DFT results

ordered Ba₀.₅Sr₀.₅O (P6̄m2, No. 187) (3/3 superlattice) was studied in hybrid DFT (HSE06), where its theoretical density equals 5.730 g/cm3, its mean nearest-neighbour distance equals 2.646 Å, its lattice parameter a equals 3.661 Å, its c lattice constant equals 19.25 Å, its mean Ba–neighbor distance (6 nearest neighbors) equals 2.695 Å and its mean Sr–neighbor distance (6 nearest neighbors) equals 2.613 Å. Within SevenNet-0 (machine-learned potential), U2SbAsSe2 (P-4m2) (1 + 1 superlattice) is found to have a volume of 23.4 Å3/atom. Within PBE0-1/3, VSnO₄ (Cmmm, No. 65) (1/1 superlattice) is found to have a calculated energy gap of 4.72 eV. Within DFT (r2SCAN), a sheet of NiTe is found to have a near-Fermi-level density of states (DOS, window half-width ≈ 0.2 eV) of 0.845 states/eV per atom.